Simulation summary

- LiLa2ScS5 (Cmc21, orthorhombic): r2SCAN magnitude of C_Q(Sc) 16.8 MHz, frequency of the uppermost Sc NQR line 3.52 MHz
- BaCu4VO(PO4)4 (P4212, tetragonal): r2SCAN+U magnitude of C_Q(Cu) 60.1 MHz, frequency of the uppermost Cu NQR line 30.0 MHz, vanadium electric field gradient (V_zz) 8.98 ×10²¹ V/m², EFG asymmetry parameter η at the V site 0.00, magnitude of C_Q(V) 11.3 MHz, frequency of the uppermost V NQR line 2.42 MHz
- CsThMo2O8Cl (P21/c): r2SCAN magnitude of C_Q(Th) 2030 MHz, frequency of the uppermost Th NQR line 578 MHz, chlorine electric field gradient (V_zz) 3.25 ×10²¹ V/m², EFG asymmetry parameter η at the Cl site 0.44, magnitude of C_Q(Cl) 6.43 MHz, frequency of the uppermost Cl NQR line 3.31 MHz
- LaMgCu (C2/m, monoclinic): r2SCAN magnitude of C_Q(Mg) 3.40 MHz, frequency of the uppermost Mg NQR line 0.931 MHz, copper electric field gradient (V_zz) 6.61 ×10²¹ V/m², EFG asymmetry parameter η at the Cu site 0.36, magnitude of C_Q(Cu) 35.2 MHz, frequency of the uppermost Cu NQR line 18.0 MHz